Computed values

With PBEsol, we obtain for CuCo2O2S2 (No. 74) (uniaxial strain ∥ [001]: +1%, transverse dimensions constant) (remark: doubtful) a near-Fermi-level density of states (DOS, window half-width ≈ 0.4 eV) of 0.567 states/eV per atom.